DFT results

BeCd5Te6 (beryllium cadmium telluride) (space group P3m1, No. 156) (+2.4% biaxial strain parallel to (11-20)) was studied in PET-MAD-S 1.6 (machine-learned potential), where its E_strained − E_unstrained equals 7.756 meV atom⁻¹ and its mean biaxial stress (tension positive) equals 1.527 GPa.

ZnSe (space group P63/mmc) was studied in PBEsol, where its density of states within about 0.2 eV of the Fermi energy equals 0.157 states/eV per atom and its mean Fermi velocity ⟨vF⟩ equals 3.526 10⁵ m/s.

Within r2SCAN+rVV10, NiTa2Cl12 (nickel tantalum chloride) (space group P-1, No. 2) is found to have a largest atomic spin magnetic moment of 1.608 Bohr magnetons.

C7H3ClN2O2 (space group P-1, No. 2) (under an applied pressure of 3 GPa) was studied in r2SCAN+D3(BJ) (remark: doubtful), where its electron band mass equals 5.27 m_e.

Ti2ZrSnS8 (titanium zirconium tin sulfide) (space group P2/m, No. 10) (constrained to the Hf2ZrSnS8 lattice) was studied in r2SCAN+rVV10, where its avg. NN distance rNN equals 2.484 Å and its average distance from the Ti site to its 6 nearest neighbors equals 2.476 Å.

BaLi4Bi2 (space group R-3m) was studied in HSE06, where its theoretical smallest valence-to-conduction band gap at the same k-point equals 1.201 eV and its hole eff. mass (directional harmonic avg.) equals 0.231 m_e.

Within r2SCAN+rVV10, Ti6NiAl (space group Pm-3) (+0.5% biaxial strain in the (001) plane) is found to have a density of states within about 0.2 eV of the Fermi energy of 1.255 states/eV per atom, an E_strained − E_unstrained of 0.468 meV atom⁻¹ and a mean biaxial stress (tension positive) of 1.072 GPa.

Ga2Se2Te (space group I41md, No. 109) was studied in HSE06, where its theoretical bandgap equals 2.66 eV.

Within PET-OMat-S+D3(BJ) (machine-learned potential), GaAlAs2 (gallium aluminum arsenide) (space group P3m1, No. 156) is found to have an average volume per atom of 22.8 Å³ per atom.

Within LDA, CsCl-type SrS (under an applied pressure of 1.5 GPa) is found to have a theoretical bandgap of 1.51 eV. Experiment gives SrS (Fm-3m) at ambient pressure a band gap of 4.1 eV (298 K).

Ni3Cu2Zn3 intermetallic (space group Immm, No. 71) (-3% biaxial strain parallel to (001)) was studied in r2SCAN, where its a-axis lattice constant equals 2.690 Å, its unit-cell edge length b equals 3.956 Å, its cell parameter along the c axis equals 16.76 Å, its density ρ equals 9.297 g/cc, its avg. NN distance rNN equals 2.393 Å and its minimum first-shell distance around Ni equals 2.392 Å.

Sc3Ag3VS8 (scandium silver vanadium sulfide) (space group R-3m, No. 166) was studied in HSE06, where its net magnetization equals 0.11 μ_B/atom.

Within r2SCAN, In2SiO5 (space group Pnma, No. 62) (constrained to the Y2SiO5 lattice) is found to have an electron band mass of 0.30 m_e.

La2Y3LuO9 (lanthanum yttrium lutetium oxide) (space group P3m1, No. 156) was studied in r2SCAN, where its electron band mass equals 1.08 m_e.

TaIrCo4 intermetallic (space group F-43m, No. 216) (-0.75% biaxial strain parallel to (001)) was studied in LDA (remark: doubtful), where its average volume per atom equals 11.4 Å³ per atom.

Within r2SCAN+D3(BJ), Mo2WS2Se2Te2 (space group P3m1, No. 156) (-3% biaxial strain parallel to (0001)) is found to have an E_strained − E_unstrained of 28.88 meV atom⁻¹ and a mean biaxial stress (tension positive) of -7.501 GPa.